Computed values

crystal  system  functional  remark  modification-induced shift of the top electron barrier height relative to the unmodified interface [eV]
(0001)-oriented wurtzite Al0.67Sc0.33N between shorted (110)-oriented molybdenum electrodes  8 cation planes thick, ordered alloy with zigzag chains of the rarer cation, bcc Mo strained to fit the film, abrupt single-domain model, with W in place of the metal of the electrode's first plane at its top interface, polarized toward the top interface  RPBE on r²SCAN+rVV10 geometries  not checked against measurements  0.07
short-circuited TiN(111)/Al0.67Sc0.33N(0001)/TiN(111) capacitor with a wurtzite film and Ti-terminated electrodes  8 ML (cation planes), minority cation in zigzag chains, rocksalt TiN strained in-plane to the film, sharp interfaces, single domain, interfacial metal layer of the top electrode replaced by Mo, P pointing away from the top interface  LDA on r²SCAN+rVV10 geometries  not checked against measurements; the electrode is strained by up to 5.6%; an electrode reconstructed  0.10
orthorhombic (Pca2_1) Hf0.5Zr0.5O2(001) ferroelectric capacitor with W(110) electrodes at zero bias  8 cation planes thick, ordered alloy, bcc W strained to the oxide's in-plane lattice, abrupt single-domain model, P relative to fluorite (cubic), top W electrode with its interface plane replaced by Ta, P toward the top interface  RPBE on r²SCAN+rVV10 geometries  not checked against measurements  -0.56